First-principles data

Crystal	Symmetry	Case	Method	Remark	Result
HfZrO4	Pc	W on Hf's site, net spin 0 μB at charge +2 and 1 μB at charge +1	HSE06	the host also self-traps holes; such values missed their lab check	0 K emission peak width (FWHM) for capture of a VBM hole by the +1 charge state 0.52 eV
β-Ga2O3	C2/m	Te on O's site, on the O site with 3 Ga neighbours at a mean 1.91 Å, net spin 0 μB at charge +2 and 1 μB at charge +1	HSE06	a lower electronic state was found; one charge is never the lowest (negative U); one vibration describes it poorly; the host also self-traps holes; such values missed their lab check	0 K emission peak width (FWHM) for capture of a VBM hole by the +1 charge state 0.41 eV
4H-silicon carbide	-	Hg substitutional on Si, h configuration on the Si sublattice, M(q = 0) = 2 μ_B, M(q = -1) = 1 μ_B	HSE06	such values missed their lab check	0 K emission peak width (FWHM) for capture of a VBM hole by the -1 charge state 0.30 eV
cubic yttria	Ia-3	vacant O site, μ_tot(q = +1) = 1 μB, μ_tot(q = 0) = 0 μB	HISS	the host also self-traps holes; such values missed their lab check	0 K emission peak width (FWHM) for capture of a VBM hole by the 0 charge state 0.48 eV
monoclinic hafnia	P2_1/c	N substitutional on O, O site type: 3 × Hf at mean 2.08 Å, spin polarization 1 μB at q = +4 and 0 μB at q = +3, metastable minimum used for q = +4	DD-r2SCAN	it has rearranged away from the named sites; one charge is never the lowest (negative U); such values missed their lab check	0 K emission peak width (FWHM) for capture of a CBM electron by the +4 charge state 0.59 eV
diamond cubic silicon	-	Co in an interstitial position, μ_tot(q = +1) = 2 μB, μ_tot(q = 0) = 1 μB	HISS	the spin is unsure; a lower electronic state was found; one charge would lose its carrier to a band; such values missed their lab check	0 K emission peak width (FWHM) for capture of a VBM hole by the 0 charge state 0.19 eV
zinc-blende indium(III) phosphide	-	vacant P site, μ_tot(q = +3) = 0 μB, μ_tot(q = +2) = 1 μB	DD-r2SCAN	one charge is never the lowest (negative U); such values missed their lab check	0 K emission peak width (FWHM) for capture of a CBM electron by the +3 charge state 0.15 eV
ZB gallium(III) arsenide	-	vacant Ga site, μ_tot(q = 0) = 3 μB, μ_tot(q = -1) = 2 μB	HISS	the spin is unsure; such values missed their lab check	0 K emission peak width (FWHM) for capture of a CBM electron by the 0 charge state 0.15 eV; 0 K emission peak width (FWHM) for capture of a VBM hole by the -1 charge state 0.11 eV
wurtzite AlN	P63mc	Y on Al's site next to a vacancy of Al, net spin 2 μB at charge +1 and 3 μB at charge 0, in a metastable form at charge +1	DD-r2SCAN	the same atoms are lower as another defect; may be a broken-symmetry spin state; the spin is unsure; such values missed their lab check	0 K emission peak width (FWHM) for capture of a CBM electron by the +1 charge state 0.38 eV
beta-silicon nitride	P6_3/m	Hf substitutional on Si, μ_tot(q = 0) = 0 μB, μ_tot(q = -1) = 1 μB	r2SCAN	such values missed their lab check	0 K emission peak width (FWHM) for capture of a VBM hole by the -1 charge state 0.59 eV
wurtzite gallium(III) nitride	-	vacancy-Li pair (Vac_N–Li_Ga), μ_tot(q = +1) = 0 μB, μ_tot(q = 0) = 1 μB	HISS	one charge is never the lowest (negative U); such values missed their lab check	0 K emission peak width (FWHM) for capture of a CBM electron by the +1 charge state 0.43 eV; 0 K emission peak width (FWHM) for capture of a VBM hole by the 0 charge state 0.42 eV
alpha-aluminum oxide	-	Co in an interstitial position, N↑ − N↓ equivalent to 0 μB at q = +3 and 1 μB at q = +2, higher-lying local minimum at q = +2	DD-r2SCAN	a lower electronic state was found; such values missed their lab check	0 K emission peak width (FWHM) for capture of a CBM electron by the +3 charge state 0.92 eV; 0 K emission peak width (FWHM) for capture of a VBM hole by the +2 charge state 0.84 eV
m-zirconium dioxide	-	Te substitutional on O, O site type: 4 × Zr at mean 2.21 Å, spin polarization 1 μB at q = +3 and 0 μB at q = +2, metastable minimum used for q = +2	DD-r2SCAN	it has rearranged away from the named sites; one charge is never the lowest (negative U); such values missed their lab check	0 K emission peak width (FWHM) for capture of a CBM electron by the +3 charge state 0.55 eV
germanium-I	-	substitutional O impurity, μ_tot(q = 0) = 0 μB, μ_tot(q = -1) = 1 μB	DD-r2SCAN	it has rearranged away from the named sites; such values missed their lab check	0 K emission peak width (FWHM) for capture of a CBM electron by the 0 charge state 0.08 eV; 0 K emission peak width (FWHM) for capture of a VBM hole by the -1 charge state 0.07 eV
InGaZnO4 (IGZO)	P2/m	S substitutional on O, cation-ordered model, O sublattice site surrounded by 1 Ga + 3 In at 2.15 Å on average, spin moment 1 μB at charge +1 and 0 μB at charge 0, higher-energy local minimum at charge +1	HISS	one charge is never the lowest (negative U); such values missed their lab check	0 K emission peak width (FWHM) for capture of a CBM electron by the +1 charge state 0.52 eV
alpha-quartz SiO2	P3221	Pt on Si's site, net spin 1 μB at charge -1 and 0 μB at charge -2, in a metastable form at charge -2	HISS	such values missed their lab check	0 K emission peak width (FWHM) for capture of a CBM electron by the -1 charge state 0.60 eV; 0 K emission peak width (FWHM) for capture of a VBM hole by the -2 charge state 0.56 eV